Simulation summary

According to r²SCAN+D4, the (11-1) surface of monoclinic Ge5Te6 (No. 12) has a surface energy of 0.3 J/m2.
According to r²SCAN+rVV10, the (11-23) surface of SbCl5 (P63/mmc) has a surface energy of 0.1 J/m2.
According to r2SCAN meta-GGA, the (011) surface of monoclinic CoGa (No. 4) has a surface energy of 1.6 J/m2.
At the r²SCAN+rVV10 level, the (110) surface of orthorhombic K2TeS2 (No. 36) shows a surface energy of 0.3 J/m2.
According to r²SCAN+U, the (010) surface of monoclinic Sr2FeAl3O8 (No. 4) has a surface energy of 1.4 J/m2.
According to r2SCAN meta-GGA, the (131) surface of monoclinic Zr2Se2S (No. 12) has a surface energy of 0.6 J/m2.
According to r2SCAN meta-GGA, the (111) surface of CsCl-type TlCl has a surface energy of 0.2 J/m2.
According to r2SCAN meta-GGA, the (110) surface of Dy2O2(SO4) (C2/c) has a surface energy of 0.9 J/m2.
According to r2SCAN meta-GGA, the (100) surface of cubic Mg5Pd10Si16 (No. 216) has a surface energy of 1.2 J/m2.
According to r2SCAN meta-GGA, the (20-21) surface of hexagonal Sc3CuAl3Si2 (No. 189) has a surface energy of 1.4 J/m2.
At the r²SCAN+rVV10 level, the (0001) surface of rhombohedral ZnIn2S4 (No. 160) (remark: may be polar) shows a surface energy of 0.3 J/m2.
At the r2SCAN meta-GGA level, the (010) surface of orthorhombic PtGeS (No. 29) shows a surface energy of 0.8 J/m2.
At the r2SCAN meta-GGA level, the (311) surface of CuCo4Se8 (F-43m) (no spin) shows a surface energy of 0.6 J/m2.
According to r2SCAN meta-GGA, the (210) surface of cubic InAl7As8 (No. 216) has a surface energy of 1.1 J/m2.
At the r²SCAN+rVV10 level, the (11-20) surface of hexagonal Hf2Sn (No. 194) shows a surface energy of 1.6 J/m2.
According to r²SCAN+rVV10, the (20-1) surface of thortveitite-type Sc2Ge2O7 (C2/m) has a surface energy of 1.3 J/m2.
At the r2SCAN meta-GGA level, the (001) surface of Cu2BeSnS4 (I-42m) shows a surface energy of 0.5 J/m2.
According to r²SCAN+rVV10, the (0001) surface of trigonal NiHfCl6 (No. 163) has a surface energy of 0.1 J/m2.
According to r2SCAN meta-GGA, the (110) surface of cubic NiGaSn (No. 216) (treated as non-magnetic) has a surface energy of 1.1 J/m2.
At the r2SCAN meta-GGA level, the (011) surface of orthorhombic MgTe2O5 (No. 60) shows a surface energy of 0.5 J/m2.
At the r2SCAN meta-GGA level, the (201) surface of monoclinic LiSrCu (No. 12) shows a surface energy of 0.4 J/m2.
According to r²SCAN+rVV10, the (310) surface of tetragonal Y5HgTe4 (No. 87) has a surface energy of 0.7 J/m2.
At the r²SCAN+rVV10 level, the (110) surface of orthorhombic Sr5Sn2P6 (No. 55) shows a surface energy of 0.9 J/m2.
According to r2SCAN meta-GGA, the (110) surface of Ta5V (Cmmm) has a surface energy of 2.8 J/m2.
At the r²SCAN+rVV10 level, the (230) surface of monoclinic Ba2SrSb2 (No. 14) (remark: may be polar) shows a surface energy of 0.6 J/m2.
According to r2SCAN meta-GGA, the (121) surface of orthorhombic Tb2Co3Ge5 (No. 72) has a surface energy of 1.4 J/m2.
According to r2SCAN meta-GGA, the (011) surface of orthorhombic Ho3Fe4Ge4 (No. 71) has a surface energy of 1.3 J/m2.
According to r2SCAN meta-GGA, the (10-11) surface of hexagonal ScMn6Sn6 (No. 191) has a surface energy of 0.9 J/m2.
At the r2SCAN meta-GGA level, the (210) surface of In4GeSe4 (Pa-3) shows a surface energy of 0.5 J/m2.
According to r2SCAN meta-GGA, the (40-3) surface of monoclinic Fe8Co2Si (No. 12) has a surface energy of 2.5 J/m2.
According to r²SCAN+U+rVV10, the (11-20) surface of trigonal TlMn2Cl6 (No. 162) has a surface energy of 0.3 J/m2.
According to r2SCAN meta-GGA, the (10-11) surface of hexagonal Ca4Au5Ge3 (No. 187) (remark: perhaps lowered by a distortion) has a surface energy of 0.8 J/m2.